When orthorhombic In2BN2As in Imm2, #44 is calculated with PBEsol, the density is 6.468 g/cm³, the mean distance to the nearest neighbour is 1.859 Å, the lattice constant a is 3.480 Å, the lattice constant b is 9.693 Å, the lattice constant c is 5.227 Å and the mean distance from the B site to its 2 nearest neighbours is 1.532 Å.
When orthorhombic CoRuNb in Imma, #74 is calculated with PBEsol (remark: without LO-TO splitting), the highest zone-center phonon frequency is 342 cm-1.